DFT results

Task: estimate the rev-vdW-DF2 result for Si2 adsorbed on the Ir (211) facet (remark: some starts fell apart, so it may be short-lived).
Answer: shortest bond from adsorbate Si to surface Ir 2.35 Å and Si-Si bond length within the adsorbate 2.43 Å

Task: estimate the rev-vdW-DF2 result for SiHI2 on the Si-terminated IrSi(011) surface (axes b < a < c) (remark: some starts fell apart, so it may be short-lived).
Answer: shortest bond from adsorbate Si to surface Ir 2.30 Å, shortest bond from adsorbate H to surface Ir 1.80 Å, shortest bond from adsorbate I to surface Si 2.77 Å, longest I-Si bond length within the adsorbate 2.65 Å and Si-H bond length within the adsorbate 1.69 Å